Simulation summary

1. vanadium silver telluride (V$_{4}$AgTe$_{8}$) [F$\bar{4}$3m], (001)-oriented surface, d$_{slab}$ = 5.4 Å: DFT-LDA work function Φ 5.1 eV
2. Hf-Ru-Rh compound Hf$_{2}$RuRh [Fm$\bar{3}$m], (110)-oriented surface, d$_{slab}$ = 9.1 Å: DFT (PBEsol) work function Φ 4.3 eV
3. Hf-V-Sn compound HfV$_{6}$Sn$_{6}$ [P6/mmm], (10$\bar{1}$1)-oriented surface, d$_{slab}$ = 8.3 Å: r2SCAN meta-GGA work function Φ 4.5 eV
4. Co3NiCu3 [R3m], (11-20) surface, 6.2 Å film: DFT (PBEsol) work function Φ 4.6 eV